With TM, we obtain for ZnCd₂SnSe₄ [P1] a harmonic average of the effective mass of holes over crystal directions of 0.728 mₑ. With r2SCAN+rVV10, we obtain for C₆H₁₀Cl₄N₄Pt [P1̄] (at 1.5 GPa) (remark: doubtful) a harmonic average of the effective mass of holes over crystal directions of 3.412 mₑ. With rev-vdW-DF2, we obtain for SnSi₂O₆ [C222] (remark: doubtful) a harmonic average of the effective mass of holes over crystal directions of 1.956 mₑ. Calculations on Y₄CaSrO₈ [F4̄3m] with PBEsol yield a harmonic average of the effective mass of holes over crystal directions of 1.555 mₑ, a polycrystalline shear modulus in the Voigt-Reuss-Hill approximation of 44.12 GPa, a modulus of elasticity (Hill average) of 117.8 GPa, a C11 of 157.7 GPa and a C12 of 99.17 GPa. With r2SCAN, we obtain for Bi₂CdBa₂ [Cmc2₁] a harmonic average of the effective mass of holes over crystal directions of 0.161 mₑ. With TASK, we obtain for double perovskite NbLaCa₂O₆ a harmonic average of the effective mass of holes over crystal directions of 2.965 mₑ. With PBEsol, we obtain for BiBa₂SbO₂Te₃ [Cm] (remark: doubtful) a harmonic average of the effective mass of holes over crystal directions of 0.274 mₑ. With r2SCAN, we obtain for Ni₃Ti₃Ge₂Si [Imm2] a harmonic average of the effective mass of holes over crystal directions of 0.844 mₑ. With PBEsol, we obtain for HgMg₅STe₅ [Pmm2] a harmonic average of the effective mass of holes over crystal directions of 0.427 mₑ. With MGGAC, we obtain for SnCdNaKS₄ [C2] (remark: doubtful) a harmonic average of the effective mass of holes over crystal directions of 2.980 mₑ. Calculations on ZrTeClI [R3m] with HLE17 yield a harmonic average of the effective mass of holes over crystal directions of 1.076 mₑ. Calculations on C10H8I2N2Pt [C2/c] (at 4 GPa) with rev-vdW-DF2 (remark: doubtful) yield a harmonic average of the effective mass of holes over crystal directions of 2.190 mₑ. Calculations on CeLi₂N₂ [P3̄m1] with r2SCAN+D4 yield a harmonic average of the effective mass of holes over crystal directions of 0.994 mₑ. Calculations on Al₅GaInSb₇ [R3m] with r2SCAN+SOC yield a harmonic average of the effective mass of holes over crystal directions of 0.173 mₑ. With LDA (VWN), we obtain for Ga₂Zn₃Se₆ [R3] a harmonic average of the effective mass of holes over crystal directions of 0.693 mₑ. With r2SCAN, we obtain for CdFe₂O₄ (cadmium ferrite) [Imma] a harmonic average of the effective mass of holes over crystal directions of 1.293 mₑ, a polycrystalline shear modulus in the Voigt-Reuss-Hill approximation of 61.43 GPa, a modulus of elasticity (Hill average) of 164.9 GPa, a largest atomic spin magnetic moment of 3.934 μB and a Poisson's ratio (Hill) of 0.342. With r2SCAN+D3(BJ), we obtain for Sn₂ZnO₃ [P4mm] a harmonic average of the effective mass of holes over crystal directions of 0.777 mₑ. Calculations on ScTaO4 [P21] (+3% shear strain between [100] and [010]) with rev-vdW-DF2 (remark: doubtful) yield a harmonic average of the effective mass of holes over crystal directions of 2.898 mₑ. With r2SCAN, we obtain for Bi3NbO7 [C2221] (+2.4% biaxial strain in the (010) plane) (remark: doubtful) a harmonic average of the effective mass of holes over crystal directions of 1.646 mₑ. With r2SCAN, we obtain for NaCsTeSe [P3m1] (remark: doubtful: two programs disagree under PBEsol) a harmonic average of the effective mass of holes over crystal directions of 1.561 mₑ. With r2SCAN, we obtain for Zn₅BeSe₂Te₄ [P3m1] a harmonic average of the effective mass of holes over crystal directions of 0.319 mₑ. Calculations on SiHF₃ (trifluorosilane) [P6₃] (at 8 GPa) with LDA yield a harmonic average of the effective mass of holes over crystal directions of 2.638 mₑ. Calculations on Zn₂SrO₃ [Immm] with WC yield a harmonic average of the effective mass of holes over crystal directions of 1.015 mₑ. Calculations on TaYN₂O [P4mm] (at 10 GPa) with TPSS yield a harmonic average of the effective mass of holes over crystal directions of 0.414 mₑ. With mTASK, we obtain for InGeO₃ [P3̄1m] a harmonic average of the effective mass of holes over crystal directions of 0.828 mₑ. With mBJ, we obtain for CaSbAsO6 [P-31m] (remark: doubtful) a harmonic average of the effective mass of holes over crystal directions of 5.573 mₑ. Calculations on ordered SrSe₀.₂₅Te₀.₇₅ [Cmmm] (-1.2% strain applied along the [100] axis) with r2SCAN yield a harmonic average of the effective mass of holes over crystal directions of 0.403 mₑ, an E_strain of 0.903 meV/atom and a σ (uniaxial, tension positive) of -0.633 GPa. Calculations on Ag₃P₁₁ [Cm] (at 3 GPa) with revTPSS yield a harmonic average of the effective mass of holes over crystal directions of 0.321 mₑ. With mBJ, we obtain for Li₂RbCsGeO₄ [P1̄] (remark: doubtful) a harmonic average of the effective mass of holes over crystal directions of 5.657 mₑ. Calculations on HgCu₂SiS₂TeSe [P1] ((001) in-plane biaxial strain of -3%) with PBEsol (remark: doubtful) yield a harmonic average of the effective mass of holes over crystal directions of 0.563 mₑ. With MS2, we obtain for wurtzite gallium arsenide [P6₃mc] ((112̄0) in-plane biaxial strain of -1.5%) a harmonic average of the effective mass of holes over crystal directions of 0.151 mₑ. As measured, unstrained GaAs (F-43m) has a hole mass of 0.47 m_e (averaged mass). With LAK, we obtain for Ge₂H₁₂B₂N₂ [P2₁/c] (at 1 GPa) a harmonic average of the effective mass of holes over crystal directions of 1.356 mₑ.